formula  system  functional  remark  result
a parallel bilayer of WSi2N4 midway between AbBcBbA BcCaCcB and AbBcBbA CaAbAaC stacking  at +2% biaxial strain, sites lettered from the bottom, anions in capitals  r²SCAN+rVV10  not checked against measurements  energy relative to AbBcBbA BcCaCcB stacking 14.85 meV per unit cell; interlayer distance between facing atomic planes 3.080 Å
bilayer of WSiGeN4 (N-Ge-N-W-N-Si-N from the bottom) on MoSi2N4 midway between AbBcBbA BcCaCcB and AbBcBbA CaAbAaC stacking  sites lettered from the bottom, anions in capitals, strained to a common lattice  r²SCAN+rVV10  not checked against measurements  energy relative to AbBcBbA BcCaCcB stacking 15.83 meV per unit cell; interlayer distance between facing atomic planes 3.015 Å; potential step ΔV (upper minus lower vacuum) 563.1 mV